Simulation summary

C3H3BrN2O3 (space group P21/m), +1% biaxial strain in the (100) plane, other dimensions held / HSE06+D3 / calculated E_g (direct) 4.339 eV / total energy per atom referenced to zero strain -0.059 meV/atom / average in-plane stress (σ_xx + σ_yy)/2 (tensile > 0) 0.263 GPa
V2MoO8 (space group C2/m), at 6 GPa / r²SCAN+SOC (remark: doubtful: the gap is so narrow that the bands may be crossed or inverted) / calculated E_g (direct) 1.150 eV